According to rVV10, Zr<sub>2</sub>CN (R-3m) (remark: doubtful: it includes the strain energy of another functional's geometry) has a heat of formation of -1.40 eV/atom. According to r2SCAN, a neutral Y vacancy (V<sub>Y</sub>) (site 2 of 2) in NbTaY<sub>2</sub>O<sub>8</sub> (C2) (24-atom cell, μ<sub>i</sub> = μ<sub>i</sub>(pure element)) has a ΔE<sub>f</sub> of 15.88 eV. According to mBJ, CdZnSnO4 (Pmma) has a calculated E<sub>g</sub> of 2.22 eV. According to MACE-MPA-0 (machine-learned potential), Cd<sub>3</sub>Zn<sub>2</sub>MgO<sub>6</sub> (P3m1) has a shear modulus (VRH average) of 27.77 GPa, a VRH Young's modulus of 76.31 GPa, an elastic modulus C<sub>11</sub> of 134.8 GPa, an elastic modulus C<sub>12</sub> of 76.77 GPa, an elastic modulus C<sub>13</sub> of 78.80 GPa and an elastic modulus C<sub>33</sub> of 180.4 GPa. At the PBE level, a (11-20) slab of InGaZnO<sub>4</sub> (indium gallium zinc oxide) (R3m) (slab thickness = 6.6 Å) shows an electron affinity of 4.74 eV. At the LDA level, Cs3KSe6 (Cm) shows a cell volume per atom of 32.1 Å³ per atom. According to PBE, ordered AlP<sub>0.5</sub>Sb<sub>0.5</sub> (P-4m2) has a cell length a of 4.137 angstrom and a unit-cell parameter c of 5.872 angstrom. At the PET-OMat-S (machine-learned potential) level, Fe (elemental iron) (Fm-3m) shows a bulk modulus B<sub>0</sub> of 109 GPa. Experiment gives Fe (Im-3m) a bulk modulus of 168.3 GPa (300 K). At the PBE level, a (100)-oriented AlPtLa<sub>2</sub>Si<sub>2</sub> surface (Imm2) (slab thickness = 4.3 Å) shows a DOS near E<sub>F</sub> (about ±0.2 eV) of 0.885 states/eV per atom. At the PBEsol level, TiAg<sub>2</sub>BaSe<sub>4</sub> (I222) shows a cell volume per atom of 25.9 Å³ per atom. According to r2SCAN, a (100) slab of argutite (germanium(IV) oxide) (slab thickness = 11.1 Å) (remark: doubtful: it includes the strain energy of another functional's geometry) has a γ<sub>surf</sub> of 1.23 J/m^2. At the r2SCAN level, half-Heusler yttrium platinum bismuth shows a heat of formation of -1.18 eV/atom. At the r2SCAN level, Ag<sub>10</sub>P<sub>2</sub>S<sub>8</sub>ICl<sub>3</sub> (Cm) shows an E<sub>mix</sub> (ref. Ag<sub>5</sub>PS<sub>4</sub>I<sub>2</sub> and Ag<sub>5</sub>PS<sub>4</sub>Cl<sub>2</sub>, both Amm2) of -1.361 meV atom⁻¹. At the MACE-MPA-0 (machine-learned potential) level, Zn substituting for Li (4-fold site) in LiH2N (C2) (1 in 8) shows a ΔE<sub>sub</sub> of 1.24 eV. At the PBE level, a 2D sheet of ScSb<sub>3</sub>Se<sub>2</sub>Te<sub>4</sub> shows a cell length a of 4.161 angstrom, a unit-cell edge length b of 7.361 angstrom and a thickness between the outermost atoms of 7.088 angstrom. According to r2SCAN, a (100)-oriented NbTaN surface (P4/nmm) (slab thickness = 4.7 Å) (remark: doubtful: it includes the strain energy of another functional's geometry) has a γ<sub>surf</sub> of 2.59 J/m^2.